{"formula": "cubic titanium(III) nitride", "sg": "No. 225", "case": "free-standing [111] NW (diameter 0.79 nm), periodic Ti19N19 cell of 38 atoms, current parallel to the wire, at 300 K", "xc": "r²SCAN", "remark": "not checked against measurements; magnetic here, unlike the bulk, perhaps spuriously; very sensitive to the Fermi level; the k-mesh may miscount a channel", "conductance in the ballistic limit [G₀]": 1.07, "ballistic conductance per unit area [×10¹⁵ S/m²]": 0.169, "specific ballistic conductance (G/A) divided by its bulk value": 0.128, "electrical conductivity normalized to the bulk value for the same constant relaxation time": 0.0195, "majority-spin ballistic conductance fraction G_maj/(G_maj + G_min) [%]": 94}
{"formula": "cubic ruthenium monoaluminide", "sg": "No. 221", "case": "free-standing [111] NW (diameter 0.44 nm), periodic Al3Ru3 cell of 6 atoms, current parallel to the wire, at 300 K", "xc": "RPBE on rescaled r2SCAN geometries", "remark": "not checked against measurements", "conductance in the ballistic limit (Fermi energy shifted by -0.2 eV) [G₀]": 3.73, "conductance in the ballistic limit (Fermi energy shifted by -0.1 eV) [G₀]": 2.36, "conductance in the ballistic limit (Fermi energy shifted by +0.1 eV) [G₀]": 1.46, "conductance in the ballistic limit (Fermi energy shifted by +0.2 eV) [G₀]": 1.88}
{"formula": "hexagonal dipalladium silicide", "sg": "No. 189", "case": "free-standing [0001] NW (diameter 0.79 nm), periodic Pd8Si4 cell of 12 atoms, current parallel to the wire, at 300 K", "xc": "RPBE on rescaled r2SCAN geometries", "remark": "not checked against measurements; very sensitive to the Fermi level", "conductance in the ballistic limit (Fermi energy shifted by -0.2 eV) [G₀]": 2.45, "conductance in the ballistic limit (Fermi energy shifted by -0.1 eV) [G₀]": 2.83, "conductance in the ballistic limit (Fermi energy shifted by +0.1 eV) [G₀]": 1.24, "conductance in the ballistic limit (Fermi energy shifted by +0.2 eV) [G₀]": 1.01}
{"formula": "TaAs", "sg": "I41md", "case": "free-standing 0.8 nm diameter [110] nanowire, 14 atoms per repeat, as Ta7As7, 300 K, current along the wire", "xc": "r²SCAN", "remark": "not checked against measurements; partly reconstructed from the ideal cut; gapped, so only thermal carriers conduct and the value is very unsure", "conductance in the ballistic limit [G₀]": 0.664, "ballistic conductance per unit area [×10¹⁵ S/m²]": 0.103, "specific ballistic conductance (G/A) divided by its bulk value": 2.35, "electrical conductivity normalized to the bulk value for the same constant relaxation time": 1.72}
{"formula": "WSi2", "sg": "I4/mmm", "case": "free-standing 0.8 nm diameter [100] nanowire, 12 atoms per repeat, as W4Si8, 300 K, current along the wire", "xc": "PBEsol + non-self-consistent spin-orbit coupling on rescaled r2SCAN geometries", "remark": "not checked against measurements", "conductance in the ballistic limit (Fermi energy shifted by -0.2 eV) [G₀]": 3.77, "conductance in the ballistic limit (Fermi energy shifted by -0.1 eV) [G₀]": 2.69, "conductance in the ballistic limit (Fermi energy shifted by +0.1 eV) [G₀]": 3.34, "conductance in the ballistic limit (Fermi energy shifted by +0.2 eV) [G₀]": 2.25}
{"formula": "cubic copper", "sg": "No. 225", "case": "free-standing [111] NW (diameter 0.99 nm), periodic cell of 42 atoms, current parallel to the wire, at 300 K", "xc": "PBEsol on rescaled r2SCAN geometries", "remark": "not checked against measurements", "conductance in the ballistic limit (Fermi energy shifted by -0.2 eV) [G₀]": 9.77, "conductance in the ballistic limit (Fermi energy shifted by -0.1 eV) [G₀]": 11.0, "conductance in the ballistic limit (Fermi energy shifted by +0.1 eV) [G₀]": 8.06, "conductance in the ballistic limit (Fermi energy shifted by +0.2 eV) [G₀]": 10.3}
{"formula": "hexagonal tungsten monocarbide", "sg": "No. 187", "case": "free-standing [0001] NW (diameter 0.87 nm), periodic W8C8 cell of 16 atoms, current parallel to the wire, at 300 K", "xc": "PBEsol on rescaled r2SCAN geometries", "remark": "not checked against measurements", "conductance in the ballistic limit [G₀]": 6.16, "ballistic conductance per unit area [×10¹⁵ S/m²]": 0.818, "specific ballistic conductance (G/A) divided by its bulk value": 3.34, "electrical conductivity normalized to the bulk value for the same constant relaxation time": 2.42, "ballistic conductance fraction max(G↑, G↓)/(G↑ + G↓) [%]": 56}
{"formula": "ZrN", "sg": "Fm-3m", "case": "free-standing 0.63 nm diameter [100] nanowire, 12 atoms per repeat, as Zr6N6, 300 K, current along the wire", "xc": "RPBE on rescaled r2SCAN geometries", "remark": "not checked against measurements", "conductance in the ballistic limit (Fermi energy shifted by -0.2 eV) [G₀]": 3.09, "conductance in the ballistic limit (Fermi energy shifted by -0.1 eV) [G₀]": 3.81, "conductance in the ballistic limit (Fermi energy shifted by +0.1 eV) [G₀]": 4.04, "conductance in the ballistic limit (Fermi energy shifted by +0.2 eV) [G₀]": 4.74}
{"formula": "cubic scandium trialuminide", "sg": "No. 221", "case": "free-standing [111] NW (diameter 1.68 nm), periodic Al69Sc23 cell of 92 atoms, current parallel to the wire, at 300 K", "xc": "RPBE on rescaled r2SCAN geometries", "remark": "not checked against measurements; the k-mesh may miscount a channel", "conductance in the ballistic limit [G₀]": 5.83, "ballistic conductance per unit area [×10¹⁵ S/m²]": 0.199, "specific ballistic conductance (G/A) divided by its bulk value": 0.372, "electrical conductivity normalized to the bulk value for the same constant relaxation time": 0.0761}
{"formula": "cubic cobalt monosilicide", "sg": "No. 198", "case": "free-standing [110] NW (diameter 0.55 nm), periodic Co7Si7 cell of 14 atoms, current parallel to the wire, at 300 K", "xc": "PBEsol on rescaled r2SCAN geometries", "remark": "not checked against measurements; partly reconstructed from the ideal cut; very sensitive to the Fermi level", "conductance in the ballistic limit [G₀]": 1.33, "ballistic conductance per unit area [×10¹⁵ S/m²]": 0.434, "specific ballistic conductance (G/A) divided by its bulk value": 5.70, "electrical conductivity normalized to the bulk value for the same constant relaxation time": 6.76, "majority-spin ballistic conductance fraction G_maj/(G_maj + G_min) [%]": 44}
{"formula": "cubic nickel monoaluminide", "sg": "No. 221", "case": "free-standing [111] NW (diameter 0.42 nm), periodic Al3Ni3 cell of 6 atoms, current parallel to the wire, at 300 K", "xc": "PBEsol on rescaled r2SCAN geometries", "remark": "not checked against measurements", "conductance in the ballistic limit (Fermi energy shifted by -0.2 eV) [G₀]": 2.05, "conductance in the ballistic limit (Fermi energy shifted by -0.1 eV) [G₀]": 2.73, "conductance in the ballistic limit (Fermi energy shifted by +0.1 eV) [G₀]": 3.91, "conductance in the ballistic limit (Fermi energy shifted by +0.2 eV) [G₀]": 4.00}
{"formula": "cubic aluminium", "sg": "No. 225", "case": "free-standing [100] NW (diameter 1.51 nm), periodic cell of 45 atoms, current parallel to the wire, at 300 K", "xc": "RPBE on rescaled r2SCAN geometries", "remark": "not checked against measurements", "conductance in the ballistic limit [G₀]": 25.2, "ballistic conductance per unit area [×10¹⁵ S/m²]": 1.05, "specific ballistic conductance (G/A) divided by its bulk value": 0.687, "electrical conductivity normalized to the bulk value for the same constant relaxation time": 0.593}